Computed values

compound	space group	system	functional	ΔEf [eV]
gahnite (ZnAl2O4)	-	neutral Al vacancy defect, Al-rich limit	r2SCAN meta-GGA	12.81
CaLaFeTiO6	P2_1	neutral O vacancy defect, O-rich limit	r2SCAN meta-GGA	4.67
Er4AlS2	Cmcm	neutral S vacancy defect, S-rich limit	r2SCAN meta-GGA	5.02
Ga2TeSe2	I41md	neutral Se vacancy, Se-rich	r2SCAN meta-GGA	2.42
NiSiO3	C2/c	neutral O vacancy defect, O-rich limit	r2SCAN+U	5.64
In3GaO6	R-3	neutral Ga vacancy, Ga-rich	r2SCAN meta-GGA	9.81
Li2CoSiO4	Pmn21	neutral O vacancy, O-rich	r2SCAN+U	5.89
BaMg5Sb4	P-3m1	neutral Mg vacancy defect, Mg-rich limit	r2SCAN+rVV10	1.86